Computed values

Calculations on H substituting for C (site 1 of 2) in Hf4NbC2N3 in Cm (1 in 6) with r2SCAN+SOC (remark: doubtful: it includes the strain energy of another functional's geometry) yield a substitution energy of 1.85 eV.

With HISS+SOC, we obtain for the (11-20) facet of ScInSe2 in R3m, no. 160 (3.8 Å thick layer) an ionization potential of 6.14 eV.

With PBEsol+U, we obtain for N substituting for O (site 8 of 8) in HfTiSi2O8 in Pm (1 in 32) a net spin moment of the cell of 1 μB and a largest spin moment on one atom of 0.668 μB.

Calculations on the (1 0 0) facet of Rh3Cu in I4/mmm, no. 139 (7.5 Å thick layer) with HSE03 yield a density of states within about 0.2 eV of the Fermi level of 1.011 states/eV per atom.

Calculations on a 2D form of SnPtSe4 in C2/m, no. 12 (1L) with optB88-vdW yield a cleavage energy of 0.38 J/m2.

With MGGAC, we obtain for V5Au in Cmmm, no. 65 a density of states within about 0.4 eV of the Fermi level of 0.957 states/eV per atom.

With GGA-PBEsol, we obtain for Ag2HgGeTe3S in P1, no. 1 a volume of 28.8 Å³/atom.

Calculations on a neutral Al vacancy in V4AuAlC2 in P-6m2 (32-atom cell, from the pure elements) with r²SCAN yield a formation energy of 3.10 eV.

With GGA-PBEsol, we obtain for the (1 0 0) facet of Pd7GaAs2 in I4/mmm, no. 139 (7.9 Å thick layer) a surface energy of 1.21 J/m2.

With r2SCAN+SOC, we obtain for the (0 0 1) facet of Au5Cu2 in C2/c, no. 15 (3.6 Å thick layer) (remark: doubtful: it includes the strain energy of another functional's geometry) a surface energy of 1.24 J/m2.

Calculations on TlAgSnFCl5 in Imm2, no. 44 with r²SCAN yield a volume of 28.5 Å³/atom.

With EAM (force field), we obtain for W5Mo7 in C2/m, no. 12 a shear modulus (Hill average) of 136.5 GPa, a Young's modulus (Hill average) of 354.9 GPa, a Poisson's ratio (Hill average) of 0.300, a longitudinal speed of sound in a polycrystal of 5.856 km/s, a transverse speed of sound in a polycrystal of 3.132 km/s and an elastic Debye temperature of 414.9 K.

With HSE, we obtain for the (1 0 0) facet of Ag2GeS3 in Imm2, no. 44 (7.6 Å thick layer) an electron affinity of 3.95 eV.

With BLYP, we obtain for the Pt_Ag defect in Ru6IrAg in P4/mmm, no. 123 (site fraction 1/4) a density of states within about 0.4 eV of the Fermi level of 1.167 states/eV per atom.

Calculations on a (001) slab of Pd2AuCu2 (~9 Å slab cut parallel to {110} of the tetragonal parent structure, with Zn occupying the outermost Pd sites) with HSEsol yield a density of states within about 0.2 eV of the Fermi level of 0.292 states/eV per atom.

With HSE, we obtain for the (0 0 1) facet of Sn3AsTe2 in C2/m, no. 12 (6.6 Å thick layer) a calculated band gap of 0.00 eV.

With GGA-PBEsol, we obtain for the (010) surface of RuBiAs in P21/c (9.7 Å film) a surface energy of 1.05 J/m2.

With HSE12s, we obtain for the (100) surface of KLiCrO4 in I-4 (5.5 Å film) an electron affinity of 2.16 eV.

With MS0, we obtain for the (1 0 0) facet of Hf8Si in I4/mmm, no. 139 (18.6 Å thick layer) a density of states within about 0.2 eV of the Fermi level of 0.939 states/eV per atom.

Calculations on the (11-20) facet of Fe3Co5 in P3m1, no. 156 (3.7 Å thick layer) with GGA-PBEsol yield a magnetic moment of 2.21 μB/atom.

With HSE, we obtain for the V_Se^{0} defect (next to 2 Cd and 2 Mg) in MgCd4S3Se2 in P1, no. 1 (30-atom supercell, elemental reference states) (remark: doubtful: it includes the strain energy of another functional's geometry) a formation energy of 3.53 eV.

Calculations on a neutral N vacancy (next to 1 Hf and 5 Ti) in HfTi2N3 in P4/nmm (48-atom cell) with HSE yield a density of states within about 0.4 eV of the Fermi level of 0.325 states/eV per atom.

Calculations on the (11-20) facet of MgCdHg2Te4 in R3m, no. 160 (11.5 Å thick layer) with WC yield a calculated band gap of 1.14 eV.

Calculations on the P_S defect (site 3 of 3) in Hf2PtS6 in P-3m1, no. 164 (site fraction 1/24) with r2SCAN+D3(BJ) yield a lattice constant a of 3.598 Å, a lattice constant c of 16.68 Å, a mean distance from the doped site to its 3 nearest neighbours of 2.540 Å and a change in volume per atom of -1.625 %.